compound, space group, theory, "theoretical smallest direct band-gap energy Eg,dir [eV]", bandgap calculated with spin–orbit coupling (SOC) [eV], theoretical smallest same-k valence-to-conduction gap with SOC [eV]
SnF₃, C2/c, hybrid DFT (HSE06), 4.95, 4.94, 4.94